Simulation summary

Compound, Space group, Functional, Result
tetragonal Sc5As4S, I4/m, r²SCAN, interband ε2 (3 eV) 11; interband ε2 (5 eV) 8.4
tetragonal Nb3B2, P4/mbm, r²SCAN, interband ε2 (3 eV) 18; interband ε2 (5 eV) 13
cubic SnAu4Sb3, Pm-3m, r²SCAN, interband ε2 (3 eV) 6.5; interband ε2 (5 eV) 2.9
tetragonal AlNbY, P4/nmm, r²SCAN, interband ε2 (3 eV) 14; interband ε2 (5 eV) 5.8
orthorhombic Ga2Ag10Ba, Fmmm, r²SCAN, interband ε2 (0.5 eV) 74; interband ε2 (0.75 eV) 66; interband ε2 (1 eV) 61; interband ε2 (1.25 eV) 38; interband ε2 (1.5 eV) 26; interband ε2 (2 eV) 11
trigonal Ni2LaSrSb2, P-3m1, r²SCAN, interband ε2 (3 eV) 6.6; interband ε2 (5 eV) 9.1
tetragonal Ag2CaGe2, I4/mmm, r²SCAN, interband ε2 (0.5 eV) 22; interband ε2 (0.75 eV) 22; interband ε2 (1 eV) 21; interband ε2 (1.25 eV) 11; interband ε2 (1.5 eV) 7.8; interband ε2 (2 eV) 11
In4Sn5, C2/m, r²SCAN, interband ε2 (3 eV) 6.2; interband ε2 (5 eV) 2.0
SrRhGe2, Cmcm, r²SCAN, interband ε2 (0.5 eV) 41; interband ε2 (0.75 eV) 36; interband ε2 (1 eV) 33; interband ε2 (1.25 eV) 23; interband ε2 (1.5 eV) 16; interband ε2 (2 eV) 11
tetragonal PtRhCoFe, I-4m2, r²SCAN, interband ε2 (0.5 eV) 31; interband ε2 (0.75 eV) 41; interband ε2 (1 eV) 37; interband ε2 (1.25 eV) 29; interband ε2 (1.5 eV) 28; interband ε2 (2 eV) 30
tetragonal Rh4Mg3La, P4/mmm, r²SCAN, interband ε2 (3 eV) 11; interband ε2 (5 eV) 7.8
La3Zn3Al8, Immm, r²SCAN, interband ε2 (3 eV) 16; interband ε2 (5 eV) 7.1